Calculated properties

At the HSE12 level, BaSrAg4S4 (C2/m, No. 12) shows a me* of 0.22 m₀. According to DFT-PBEsol, In4Ga3AlP8 (P-4m2) has a me* of 0.10 m₀. According to rVV10, CdGe2Cl6 (C2/m, No. 12) has a me* of 0.73 m₀. According to SCAN+rVV10, Ca2InO3Cl (P4/nmm) has a me* of 0.42 m₀. At the DFT-r2SCAN level, MgCd4Te5 (I-4m2) shows a me* of 0.12 m₀. At the EV93 level, LuWN3 (Pm) shows a me* of 0.31 m₀. At the AM05 level, SrCaAl4O8 (Pm, No. 6) (remark: doubtful) shows a me* of 0.45 m₀. At the HISS level, KNaPH (P3m1) shows a me* of 0.32 m₀.